When the conversion of surface-bound MoOF4 and AlH3 into surface-bound AlH3F and MoOF3 on Mo(110) is calculated with optB88-vdW//rev-vdW-DF2 (remark: the same calculation in rev-vdW-DF2 missed its lab check; a reactant or product has no intact minimum; further bonds break past the saddle), the activation barrier with respect to the separately adsorbed reactants is 0.45 eV.
When gaseous GaMe(hfac)⁻ (triplet, anion of: (hexafluoroacetylacetonato)(methyl)gallium) is calculated with ωB97X-D3(BJ) (remark: a ground state's spin is unsure), the Hirshfeld charge q(Ga) is 0.29 e, the Hirshfeld charge on the CH₃ ligand is -0.25 e, the Hirshfeld charge on the hexafluoroacetylacetonato ligand is -1.04 e, the unpaired spin population on gallium from Hirshfeld analysis is 0.73, the Hirshfeld spin population on the methyl ligand is 0.15 and the Hirshfeld spin population on the hexafluoroacetylacetonato ligand is 1.12.
When gaseous Ti(OMe)3(SMe) (name: (methanethiolato)trimethoxotitanium) is calculated with binary-encounter-Bethe (BEB) theory on Hartree-Fock orbitals with an ωB97M-V threshold (remark: not checked against measurements; Hartree-Fock's electronic state may differ from DFT's), the k_ion (Maxwellian electrons, kBT = 2 eV) is 6.7e-16 m³/s, the k_ion (Maxwellian electrons, kBT = 3 eV) is 4.7e-15 m³/s, the k_ion (Maxwellian electrons, kBT = 5 eV) is 2.8e-14 m³/s and the k_ion (Maxwellian electrons, kBT = 10 eV) is 1.5e-13 m³/s.
When a 3-atom In cluster on Ru(0001), with a full layer of H in fcc hollows (adsorption only, no surface reaction) is calculated with r2SCAN+rVV10 (remark: this method missed its lab check), the energy of the heaped or upright form less the flat-lying form is 0.74 eV.
When one Li atom on free-standing pristine monolayer 1H-MoS2, at 2% biaxial tension is calculated with r2SCAN+rVV10 (remark: not checked against measurements; the saddle is unconfirmed; assumes that the spin changes freely), the through-sheet diffusion barrier from where the atom lands is 3.84 eV.
We ran HSE on Si_Ga in rhombohedral GaInZnO4 (R3m) and found that its shortest Si–O bond length, q = +1 is 1.72 Å and its off-center distance of the Si dopant, charge state +1 is 0.02 Å.
When the gas-phase reaction Si(NH2)(NMe2)3 → Si(NH2)(NMe2)2 + NMe2 is calculated with a collision-limit estimate on ωB97M(2)//PBE0-D3(BJ) (remark: not checked against measurements), the common logarithm of an upper bound on the high-pressure-limit rate constant in s⁻¹ at 200 °C is -25.3, the common logarithm of an upper bound on the high-pressure-limit rate constant in s⁻¹ at 300 °C is -17.2 and the common logarithm of an upper bound on the high-pressure-limit rate constant in s⁻¹ at 400 °C is -11.6.
When the W-Cl pair (W on Cu's site and Cl on Cu's site) in Cu (Fm-3m) (108-site supercell, 4.55 Å apart, on lattice sites 4.37 Å apart, sharing 2 host neighbours) is calculated with r²SCAN, the closest Cl-Cu contact is 2.50 Å and the off-centre shift of chlorine relative to its lattice site is 0.16 Å.
We ran transition-state theory on optB88-vdW//r2SCAN+rVV10 on H2 adsorbed on a full inhibitor layer of (dimethylamino)trimethylsilane (bound by SiMe3(NMe2) + H* → SiC3H9* + C2H7N; 2.0 per nm²) on β-Si3N4(0001) with 6.0 OH/nm² and 6.0 NH/nm² (1.50 nm² slab cell, gas phase at 10 Pa) (remark: r2SCAN+rVV10 missed its lab check on layers' densities and losses; the slab has a lower form) and found that its log₁₀ of the equilibrium fractional surface coverage of the undissociated molecule at 250 °C, reactions excluded is -6.8.
We ran ωB97M-V//ωB97X-D3(BJ) on the gas-phase ion-pair formation e⁻ + CFCl2Br → CFCl2⁺ + Br⁻ + e⁻ (remark: not checked against measurements) and found that its thermodynamic threshold energy at 0 K is 7.35 eV.
We ran r2SCAN on HSE06 geometries on Ni on Hf's site in monoclinic HfO2 (P21/c) (charge -2, spin 1, about C1 symmetry, nucleus: O with 3 Hf at 2.08 to 2.20 Å and 1 Ni at 2.30 Å, 2.3 Å from the atom with the most spin) and found that its e²qQ/h for ¹⁷O is 0.46 MHz and its integrated spin magnetization in the atom's Voronoi volume is 0.029 electrons.
We ran r²SCAN on a Ga atom (bonded to 4 O; to 5 O without the defect; 2.36 Å from the defect) at an O vacancy (charge +2; the missing O was bonded to 1 In and 2 Ga; nearest metals Ga at 2.2 Å, In at 2.3 Å, Ga at 2.4 Å, Ga at 3.4 Å and Zn at 3.5 Å) in non-crystalline In–Ga–Zn oxide with [In]:[Ga]:[Zn] = 2:3:1 (remark: not checked against measurements; a learned potential made the glass; without the cell's charged background, about 0.2 eV higher per unit of positive charge; with the core hole its sign may differ) and found that its Ga 1s binding energy shift in the initial-state approximation, relative to the Ga mean in the pristine film is -0.15 eV and its initial-state contribution to the Ga 1s binding energy shift, referenced to the same atom with no defect present is 0.30 eV.
When an O atom (bonded to 3 In and 1 Zn; 2.57 Å from the defect) at an O vacancy holding one H (charge -1; as H on metal; the missing O was bonded to 4 In; nearest metals Ga at 1.7 Å, In at 1.7 Å, In at 1.8 Å, In at 3.2 Å and Zn at 3.6 Å) in non-crystalline In–Ga–Zn oxide with [In]:[Ga]:[Zn] = 4:1:1 is calculated with r²SCAN (remark: such values missed their lab check; a learned potential made the glass; it may ionize in a larger cell; metals trap two of the electrons, and in HSE06 such forms are almost never as stable as charge +1), the ¹⁷O NMR quadrupolar coupling parameter C_Q is 1.44 MHz and the EFG asymmetry parameter η is 0.60.
We ran r2SCAN+rVV10//rev-vdW-DF2 on Ta(CH3)3Cl2* → Ta(CH3)2Cl2* + CH3* on Si-terminated TaSi2(10-12) (remark: this method puts whole depositions too far uphill; the surface itself rearranges) and found that its surface reaction energy ΔE, each adsorbate in its own cell is -1.14 eV.
We ran r²SCAN on orthorhombic Al4NiY (Cmcm) (geometry optimized at the r²SCAN level, axis convention a < c < b) and found that its areal ballistic conductance for transport normal to the (001) plane is 0.487 ×10¹⁵ S/m², its areal ballistic conductance for transport normal to the (100) plane is 0.541 ×10¹⁵ S/m², its areal ballistic conductance for transport normal to the (010) plane is 0.305 ×10¹⁵ S/m², its areal ballistic conductance for transport normal to the (110) plane is 0.528 ×10¹⁵ S/m², its areal ballistic conductance for transport normal to the (101) plane is 0.531 ×10¹⁵ S/m² and its areal ballistic conductance for transport normal to the (011) plane is 0.457 ×10¹⁵ S/m².
We ran r²SCAN on Ta (Im-3m) (in biaxial tension in (100), equal strains in the plane, free along its normal) and found that its εzz at εxx = εyy = 0.8% is -1.0 %, its εzz at εxx = εyy = 2% is -2.4 %, its εzz at εxx = εyy = 3% is -3.6 %, its εzz at εxx = εyy = 3.5% is -4.3 %, its εzz at εxx = εyy = 3.8% is -4.8 % and its εzz at εxx = εyy = 4% is -5.3 %.